{"formula": "a-HfO2 (6.7 OH/nm²)", "case": "surface Hf atom (bonded to 6 O, and to N of the adsorbate; 3.2 Å below the adsorbate-free surface's top heavy atom) beside intact adsorbed pyridine, coverage 0.84 per nm²", "xc": "r2SCAN ΔSCF on r2SCAN+rVV10 geometries", "remark": "its lab check passed, but had no case like this; one small patch, and a learned potential made the glass; less sure for a transition metal in a compound", "ΔEB(Hf 4f7/2) relative to the substrate line [eV]": 0.25, "initial-state contribution to the Hf 4f7/2 core-level shift relative to the substrate peak [eV]": 0.19, "Hf 4f7/2 core-level shift from the substrate line (final-state part only) [eV]": 0.06}